LiZrPtGa (space group F-43m), (110) surface, 6.7 Å film
functional: HSE12
calculated band gap: 0.00 eV

Mg2Al2S2Se3 (space group P-3m1), sheet, 2 layers
functional: r2SCAN+D3(BJ)
calculated band gap: 2.10 eV

Ir3Rh, (111)-oriented slab, about 9 Å thick
functional: PBEsol+DMFT
calculated band gap: 0.00 eV

InGa3N2As2 (space group No. 8), (010) facet, 5.4 Å film
functional: DFT (LDA)
calculated band gap: 0.34 eV

TiVMo2N4 (space group No. 156), (11-20) facet, 4.2 Å film
functional: HSEsol+SOC
calculated band gap: 0.00 eV

YB2C (space group No. 55), (010) facet, 3.4 Å film
functional: DFT-PBEsol
calculated band gap: 0.00 eV

Nb4AlSiC2 (space group No. 187), (11-20) facet, 7.8 Å film
functional: HISS
calculated band gap: 0.00 eV

MoAlN2 (space group No. 156)
functional: DFT-HSE06
calculated band gap: 0.00 eV